DFT results

When Ga₂BAs₃ [P3m1] is calculated with CHGNet 0.3.0 (machine-learned potential), the elastic constant C44 is 15.82 GPa, the Poisson's ratio (Hill average) is 0.408, the Vickers hardness (empirical estimate) is 2.351 GPa, the longitudinal speed of sound in a polycrystal is 4.377 km/s, the transverse speed of sound in a polycrystal is 1.728 km/s and the elastic Debye temperature is 215.1 K.
We ran revPBE+D3(BJ) on silver subfluoride (Ag₂F) [P3̄m1] and found that its density of states at the Fermi level is 0.118 states/eV per atom, its shear modulus (Hill average) is 25.14 GPa, its Young's modulus (Hill average) is 69.40 GPa, its elastic constant C11 is 120.6 GPa, its elastic constant C12 is 64.84 GPa and its elastic constant C13 is 79.66 GPa.
When strontium cerium oxide [P3m1] (-3% biaxial strain in the (0001) plane) is calculated with PBE, the volume is 15 Å³/atom.
We ran PBE+D3(BJ) on WReSe4 [P21/m] and found that its energy of formation is -0.4 eV/atom.